Calculated properties

Bi_3 on Si(111) terminated with 1 ML CH3, counted as one CH3 per top Si atom, most stable structure located, not reacted with the substrate
functional: r2SCAN+rVV10
remark: this method missed its lab check
cluster binding energy per atom vs. separated adatoms on the surface (positive = bound): 1.44 eV
energy cost of splitting off one atom as an isolated adatom: 2.14 eV
energy released per atom on forming the adsorbed cluster from free gas-phase atoms (positive if exothermic): 1.60 eV